DFT results

Crystal & System & Method & Remark & Result \\
\hline
amorphous In-Ga-Zn oxide (In:Ga:Zn = 1:3:6) & O atom (bonded to 4 Zn at 1.92 to 2.32 Å), defect-free, quenched sample 8 & HSE06 on r2SCAN geometries & such values missed their lab check; a learned potential made the glass & quadrupole coupling C_Q of ¹⁷O 2.44 MHz \\
nitrogen on the oxygen site near the interface of a-Al$_{2}$O$_{3}$ on a-In$_{3}$GaZn$_{2}$O$_{8}$ & distance to interface 1 = 6.9 Å, in a-In$_{3}$GaZn$_{2}$O$_{8}$, nearest neighbors 1 × Ga, 1 × In, 2 × Zn & HSE06 & one site in one model; this method missed its lab check & isotropic N-14 hyperfine coupling of the atom with the most spin (charge state 0) 23.9 MHz \\
amorphous SiO2 with 4.1 OH per nm² & reaction O-H* + O-InCl2* → (O)2InCl* + HCl (later ligand exchange; following O-H* + InCl3 → O-InCl2* + HCl; the grafted In is bonded to one O and one OH of the surface), 1.45 nm² cell & r2SCAN+rVV10 & one patch of a glass that a learned potential made; the saddle may be that of another motion & zero-point correction to the activation barrier -0.11 eV \\
Si(OCH$_{3}$)$_{4}$···Br pre-reaction complex for gas-phase abstraction leading to Si(OCH$_{2}$)(OCH$_{3}$)$_{3}$ + HBr & S = 1/2 & PBE0-D3(BJ)//ωB97X-D3(BJ) & not checked against measurements & enthalpy at 298 K relative to the separated reactants -15.7 kJ/mol \\